Calculated properties

According to DFT-r2SCAN, B18H16S2 (space group P21/c) has a bulk modulus of 4 GPa.